compound  space group  system  method  remark  result
monoclinic HfO2  -  complex of La on the Hf site and Zr on the Hf site, charge 0, spin 1/2, about C1 symmetry, nucleus: Hf with 7 O at 2.00 to 2.29 Å, 2.1 Å from the atom with the most spin  PBEsol on HSE06 geometries  -  site spin magnetisation (Voronoi-cell integration) -0.009 electrons
cubic GaP  -  complex of O on the P site and the Ga vacancy, charge -1, spin 1/2, about C1 symmetry, nucleus: Ga with 4 P at 2.33 to 2.38 Å, 2.33 Å from the atom with the most spin  PBEsol on HSE06 geometries  -  site spin magnetisation (Voronoi-cell integration) 0.009 electrons
zinc blende SiC  -  Rh on the Si site, 3C polytype, charge 0, spin 1/2, about C3v symmetry, nucleus: Si with 4 C at 1.86 to 1.89 Å, 3.12 Å from the atom with the most spin, mean of 3 alike  PBEsol on HSE06 geometries  -  site spin magnetisation (Voronoi-cell integration) 0.018 electrons
rutile GeO2  P42/mnm  W on Ge's site, charge +1, spin 1/2, about D2h symmetry, nucleus: Ge with 6 O at 1.85 to 1.92 Å, 2.95 Å from the atom with the most spin, mean of 2 alike  r²SCAN on HSE06 geometries  -  site spin magnetisation (Voronoi-cell integration) 0.024 electrons
cubic Y2O3  Ia-3  complex of Al on the Y site and Zr on the Y site, charge 0, spin 1/2, on the Y site with 6 O at a mean 2.28 Å and the Y site with 6 O at a mean 2.28 Å, about C1 symmetry, nucleus: Y with 6 O at 2.22 to 2.46 Å, 3.79 Å from the atom with the most spin  PBEsol on HSE06 geometries  -  site spin magnetisation (Voronoi-cell integration) 0.165 electrons
B4 ZnO  -  Os on the Zn site, charge +1, spin 3/2, about Cs symmetry, nucleus: Os with 5 O at 1.96 to 2.25 Å, part of the defect and with the most spin  DD-PBE0 on HSE06 geometries  the ground state is unsure  site spin magnetisation (Voronoi-cell integration) 2.193 electrons
C  Fd-3m  W on a lattice site, charge 0, spin 1, about Td symmetry, nucleus: C with 4 C at 1.52 to 1.55 Å, 3.94 Å from the atom with the most spin, mean of 12 alike  r²SCAN on HSE06 geometries  -  site spin magnetisation (Voronoi-cell integration) 0.004 electrons
quartz (SiO2)  P3_221  complex of C on the O site and a K interstitial, charge 0, spin 1/2, about C1 symmetry, nucleus: Si with 3 O at 1.61 to 1.62 Å and 1 C at 1.82 Å, 1.82 Å from the atom with the most spin  PBEsol on HSE06 geometries  -  site spin magnetisation (Voronoi-cell integration) 0.014 electrons
HfSiO4  I41/amd  N on O's site next to Ti on Hf's site, charge 0, spin 1/2, about Cs symmetry, nucleus: Ti with 7 O at 2.01 to 2.27 Å and 1 N at 2.06 Å, part of the defect, 2.06 Å from the atom with the most spin  HSE06  -  site spin magnetisation (Voronoi-cell integration) -0.022 electrons; atomic s spin population ρ_s (PAW sphere) -0.002 electrons; p-orbital spin population in the atom's PAW sphere -0.002 electrons; N_d↑ − N_d↓ in the atom's PAW sphere -0.023 electrons
wurtzite AlN  -  complex of Ti on the Al site and Y on the Al site, charge 0, spin 1/2, about Cs symmetry, nucleus: Ti with 4 N at 1.96 to 2.05 Å, part of the defect and with the most spin  DD-PBE0 on HSE06 geometries  -  site spin magnetisation (Voronoi-cell integration) 0.824 electrons
zinc blende SiGe  -  Se on the Si site, an ordered alloy, charge +1, spin 1/2, about Td symmetry, nucleus: Si with 4 Ge at 2.40 Å, 5.92 Å from the atom with the most spin, mean of 12 alike  PBEsol on HSE06 geometries  -  site spin magnetisation (Voronoi-cell integration) 0.008 electrons
zinc blende InP  -  complex of antisite P on the In sublattice and antisite P on the In sublattice, charge -1, spin 1/2, about C1 symmetry, nucleus: P with 2 P at 2.23 to 2.24 Å, part of the defect and with the most spin  PBEsol on HSE06 geometries  this charge is never the stable one  site spin magnetisation (Voronoi-cell integration) 0.315 electrons
monoclinic ZrO2  P21/c  Ge on Zr's site next to Si on Zr's site, charge +1, spin 1/2, about C1 symmetry, nucleus: Zr with 7 O at 2.04 to 2.27 Å, 2.25 Å from the atom with the most spin  DD-PBE0 on HSE06 geometries  -  site spin magnetisation (Voronoi-cell integration) -0.004 electrons
periclase (MgO)  -  Ti on the Mg site, charge +1, spin 1/2, about D4h symmetry, nucleus: Ti with 6 O at 2.01 to 2.09 Å, part of the defect and with the most spin  DD-PBE0 on HSE06 geometries  -  site spin magnetisation (Voronoi-cell integration) 0.895 electrons
hexagonal La2O3  -  complex of Ge on the La site and interstitial O, charge 0, spin 1/2, about C1 symmetry, nucleus: La with 7 O at 2.36 to 2.72 Å, 2.49 Å from the atom with the most spin  r²SCAN on HSE06 geometries  this charge is never the stable one  site spin magnetisation (Voronoi-cell integration) 0.018 electrons
β-Si3N4  P63/m  Os on Si's site, charge -1, spin 1/2, about Cs symmetry, nucleus: Si with 4 N at 1.67 to 1.78 Å, 2.71 Å from the atom with the most spin  HSE06  -  site spin magnetisation (Voronoi-cell integration) 0.003 electrons; p-orbital spin population in the atom's PAW sphere 0.002 electrons